Computed values

[HSE06 hybrid DFT] interstitial H near the interface of amorphous Al2O3 on ZnO(11-20), within amorphous Al2O3, 1.8 Å off interface 1, attached to 1 O in charge state q = +1, to 1 Al in charge state q = -1 (remark: one site in one model; one charge is only metastable; not converged with the cell's size; this method missed its lab check; includes rebonding): ET,vert(0→+1) − EV(ZnO) = -0.05 eV, E_relax after vertical transition (0 → +1) = 5.62 eV, ΔQ (+1/0) = 7.6 amu^½ Å